| crystal | space group | system | functional | remark | result |
|---|---|---|---|---|---|
| Ni segregant at the Al-terminated Rh(111)/α-Al2O3(0001) coincidence interface | - | area per solute 0.75 nm², supercell with 3:1 surface cells, rotation angle 30°, in-plane strains in Al2O3 of -2.2% and -2.2% | r²SCAN | this method missed its lab check; an idealized interface, with no sites tried inside the Al2O3; the cell's two interfaces act on each other across the thin layer; the host has moments that may be an artifact | Rice-Wang change in the work of separation per solute atom (negative if embrittling) (solute on the Rh fracture surface) 0.04 eV; change in the work of separation per area (solute on the Rh fracture surface) 0.01 J/m² |
| the gas-phase reaction Ta(OMe)5 + H2O → Ta(OH)(OMe)4 + MeOH | - | - | transition-state theory on ωB97M-V//PBE0-D3(BJ) | not checked against measurements; the saddle lies below the separated products; the reactants first form a complex; the barrier from the reactants' complex may be much higher | log10 of the rate per molecule in s⁻¹ under 100 Pa of the co-reactant (200 °C) 3.5; log10 of the rate per molecule in s⁻¹ under 100 Pa of the co-reactant (300 °C) 3.2; log10 of the rate per molecule in s⁻¹ under 100 Pa of the co-reactant (400 °C) 3.0 |
| oxygen vacancy in amorphous In–Ga–Zn–O (In:Ga:Zn = 1:2:1) | - | independent structural model 4 with 171 atoms | HISS | a learned potential made the glass; not checked against measurements | transition level below conduction band (+2/0, between each charge's most stable site) -0.07 eV |
| first transition state in the aqueous cleavage of the Si-O bond of Si(OH)3-OZr(OH)3 (a cluster model of a silicate of Zr) by water | - | 3 further explicit waters, in pure water, associative path; at this point: Si-O forms and H transfer | B3LYP-D4/C-PCM | - | Si-O distance (bond to the leaving group) 1.706 Å; magnitude of the imaginary frequency 498 cm-1; Si-O distance (forming bond) 1.918 Å; angle between the forming bond and the bond to the leaving group 86 degrees |
| cadmium telluride | F-43m | interstitial-type Frank partial dislocation, 1/3⟨111⟩ partial dislocation, line along ⟨110⟩, fault in the (111) plane, core configuration of lowest energy found, periodic dipoles with 24 Å between cores | r²SCAN | not checked against measurements | smallest bond angle (at the Cd core) 76 degrees; largest bond angle (at the Cd core) 154 degrees; lowest change in an atom's Voronoi volume from the bulk (at the Cd core) -9.7 %; highest change in an atom's Voronoi volume from the bulk (at the Cd core) 6.2 % |
| amorphous In-Ga-O with In:Ga = 3:1 | - | O atom (bonded to 4 In; 3.73 Å from the defect) at interstitial H (charge -1; as H on metal; nearest metals In at 1.8 Å, In at 1.9 Å, Ga at 2.8 Å, Ga at 3.2 Å and In at 3.5 Å) | LAK on r2SCAN geometries | such values missed their lab check; a learned potential made the glass; usually not the lowest form at this charge | quadrupole coupling C_Q of ¹⁷O 2.49 MHz |
| C2H6 adsorbed on bare bixbyite Y2O3(111) | - | coverage 0.52 per nm², intact | HSE06-D3//r2SCAN+rVV10 | - | adsorption energy (negative if bound) -0.54 eV |
| O-terminated TiN(111) with 1 ML O on the sites of the next N layer and H on 1/3 of the O atoms | - | bis(ethylcyclopentadienyl)ruthenium adsorbed, slab cell with a surface area of 0.93 nm² | r2SCAN+rVV10 | not checked against measurements; crowded by its periodic images | molecular adsorption energy (negative if bound) -1.30 eV |
| aqueous cleavage of the Si-Si bond of Si(SiH3)(NH2)(OH)-SiH3 (a cluster model of silicon with nitrogen) by OH⁻ | - | associative attack at 1 molar etchant, with 3 more water molecules included explicitly | r2SCAN-D4/SMD//B3LYP-D4 | this method missed its lab check | Gibbs energy of the reactant complex relative to the separated reactants (25 °C) -15.4 kJ/mol; Gibbs energy of the first transition state relative to the separated reactants (Si-O forms, 25 °C) 36.2 kJ/mol; Gibbs energy of the first intermediate relative to the separated reactants (adduct, 25 °C) 9.2 kJ/mol; Gibbs energy of the second transition state relative to the separated reactants (Si-Si breaks, 25 °C) 16.1 kJ/mol; Gibbs energy of the second intermediate relative to the separated reactants (with the bond broken and a new group on the center, 25 °C) -15.7 kJ/mol; Gibbs energy of the third transition state relative to the separated reactants (H transfer, 25 °C) -17.8 kJ/mol |
| bare C54 TiSi2(001) surface | - | bis(cyclopentadienyl)dimethylhafnium adsorbed, supercell area 1.57 nm², p_gas = 10 Pa | transition-state theory on optB88-vdW//r2SCAN+rVV10 | not checked against measurements; a lower, reacted state exists; the slab has a lower form | log10 of the equilibrium fractional coverage by the intact molecule, ignoring reactions (250 °C) -0.8 |
| silicon | - | Se_Si-V_Si associate, total magnetic moment 2 μB for q = 0 and 1 μB for q = -1 | HISS | the spin is unsure; such values missed their lab check | relaxation energy (charge 0, from the geometry of charge -1) 0.21 eV; Huang Rhys factor (charge 0, from the geometry of charge -1) 11; effective phonon energy (charge 0, along the 0/-1 configuration coordinate) 20 meV; relaxation energy (charge -1, from the geometry of charge 0) 0.17 eV; Huang Rhys factor (charge -1, from the geometry of charge 0) 9.4; effective phonon energy (charge -1, along the 0/-1 configuration coordinate) 18 meV |
| the third transition state in the aqueous cleavage of the Si-O bond of Si(OSiH3)2Cl-OSiH3 (a cluster model of SiO2) by HF2⁻ | - | 3 further explicit waters, etchant at 1 mol/L, associative path; at this point: Si-O breaks | B3LYP-D4/C-PCM | - | Si-O distance (bond to the leaving group) 2.298 Å; magnitude of the imaginary frequency 149 cm-1 |